{"formula": "ZrTaC₂", "sg": "P3̄m1", "xc": "PW91", "remark": "doubtful: it includes the strain energy of another functional's geometry", "formation energy [eV/atom]": -0.8}
{"formula": "RuCoNiSi₆", "sg": "Imm2", "xc": "PET-OMat-S (machine-learned potential)", "arithmetic mean of the Voigt and Reuss shear moduli [GPa]": 43.65, "Hill-averaged Young's modulus [GPa]": 120.2}
{"formula": "rock-salt SnSb", "sg": "Fm-3m", "xc": "r2SCAN+D3(BJ)", "bulk modulus [GPa]": 62}
{"formula": "Ga2AlPAs2", "sg": "P3m1", "case": "-1.5% biaxial strain in the (11-20) plane", "xc": "SCAN", "conduction-band effective mass [m0]": 0.35}
{"formula": "Pb₂RuNbO₆", "sg": "P4/mcc", "xc": "DFT (LDA)", "remark": "doubtful: it includes the strain energy of another functional's geometry", "formation energy [eV/atom]": -1.9}
{"formula": "InGa2NAs2", "sg": "P3m1", "xc": "PET-OMAD-S (machine-learned potential)", "min. optical phonon freq. at Γ (imag. as negative) [cm⁻¹]": 44.20}
{"formula": "K₂NaScF₆", "sg": "P4/mmm", "case": "+1.6% isotropic strain within the (110) plane", "xc": "DFT-PBE", "ΔE vs. the undeformed cell [meV/atom]": 1.639, "average in-plane stress (tensile positive) [GPa]": 1.377}
{"formula": "HfSn", "sg": "Pnma", "xc": "DFT-PBEsol", "crystal density [g/cm³]": 11.32, "average nearest-neighbor distance [angstrom]": 2.848, "lattice parameter along the a axis [angstrom]": 7.159, "unit-cell edge length b [angstrom]": 4.346, "c-axis length [angstrom]": 5.604, "mean Sn-site bond distance (CN = 9) [angstrom]": 2.965}